Computed values

According to HSE06 ΔSCF on r2SCAN geometries, the nearest metal to an H on metal at an O vacancy holding two H (charge 0) in amorphous-phase In2O3 (remark: not checked against measurements; a learned potential made the glass; some sites aren't minima in HSE06; some sites include a lasting rearrangement of the glass) has a mean In 3d core-level binding-energy shift over 14 In sites (relative to the In mean in the defect-free film) of 0.15 eV, a minimum In 3d core-level shift (CLS) across 14 In sites, referenced to the mean In binding energy in the defect-free film of -0.35 eV, an In 3d chemical shift with respect to the average In 3d binding energy in the defect-free film, highest of 14 sites where that atom is indium of 0.57 eV, a 1-standard-deviation spread of the In 3d XPS chemical shift over the 14 sites at which that atom is indium of 0.26 eV, a chemical shift of the In 3d binding energy with respect to its average in the defect-free film, averaged over the 4 In atoms bound to 4 O and 1 H of 0.26 eV and a chemical shift of the In 3d binding energy with respect to its average in the defect-free film, averaged over the 6 In atoms bound to 5 O and 1 H of -0.01 eV.
According to r2SCAN meta-GGA, nickel hopping between interstitial positions in cubic yttrium sesquioxide (path: the lowest for long-range travel, charge 0) (remark: a rival form or path lies close; it may have changed its form; not checked against measurements) has an activation energy for migration in the most favorable orientation, (001) biaxial strain of -2% of 1.250 eV and an activation energy for migration in the most favorable orientation, (001) biaxial strain of +2% of 1.309 eV.
According to optB86b-vdW, a heterobilayer of SnSSe over ZrS2, stacked AbC CaB, with atomic planes S, Sn, Se from the bottom up in the upper layer (sites lettered from the bottom, anions in capitals, strained to a common lattice) (remark: not checked against measurements) has an electrostatic potential step Δφ across the slab (vacuum above minus below) of 454.0 mV.
At the HSE06 ΔSCF on r2SCAN+rVV10 geometries level, a C atom (bonded to 3 H and Al; one of 2 alike) of intact adsorbed AlMe2Cl on amorphous SiO2 surface with F at an areal density of 4.1 atoms/nm² (coverage 0.69 per nm²) (remark: not checked against measurements; one small patch, and a learned potential made the glass; the surface is metastable, as it has a lower form; at best metastable, as a reacted form is lower) shows a C 1s XPS chemical shift vs. gas-phase Al(CH3)2Cl (its C bonded to 3 H and Al) of -0.90 eV.
At the RPBE level, Rh on Co's site at the basal ⟨a⟩ edge dislocation in Co (P63/mmc) (Burgers vector 1/3⟨11-20⟩, line along ⟨1-100⟩, glide plane (0001), one defect per 8.7 Å of line) (remark: the same calculation in r2SCAN missed its lab check in other metals) shows a dislocation binding energy Eb (Eb > 0 means attraction) of 0.21 eV.
At the r2SCAN ΔSCF on r2SCAN+rVV10 geometries level, a surface O atom (bonded to H and Sn, and to Zn of the adsorbate; 0.1 Å above the adsorbate-free surface's top heavy atom) beside the adsorbed product of the step O-H* + ZnEt2 → O-ZnEt* + C2H6 on hydroxylated rutile SnO2(110) with 4.7 terminal and 4.7 bridging OH per nm² (coverage 0.78 per nm²) (remark: its lab check passed, but had no case like this; the product may have lower forms) shows an O 1s core-level binding energy (CLBE, from the surface's pre-adsorption vacuum level, aligned to one measured peak) of 537.57 eV, a ΔEB(O 1s) relative to the substrate line of 1.56 eV, an initial-state contribution to the O 1s core-level shift relative to the substrate peak of 0.54 eV and a final-state contribution to the O 1s core-level shift relative to the substrate peak of 1.02 eV.
According to HSE06 on r2SCAN geometries, substitutionally Hf-doped MgZnO2 (Pmc21, 12.5% of Zn sites, 2.6×10²¹ cm⁻³) (ordered alloy, periodic array of neutral dopants, at the undoped r2SCAN lattice, no spin-orbit coupling) (remark: not checked against measurements; the host is distorted throughout the cell) has a shift of the lowest VBM sublevel (doped − undoped) of -0.486 eV, a spectral weight of the lowest VBM-derived level of 16 %, a doping shift ΔEv of the second-lowest-energy component of the split VB edge of -0.112 eV and a share of the valence-band-edge spectral weight in the second-lowest split level of 48 %.
According to r2SCAN+rVV10, the removal of one surface atom as Ag(g) on H/Ag(111) with 3.5 H atoms nm⁻² adsorbed on the originally clean surface (0.86 nm² cell) (remark: not checked against measurements; an upper bound) has a removal energy at the easiest site found, with any ligands taken from the surface of 3.87 eV.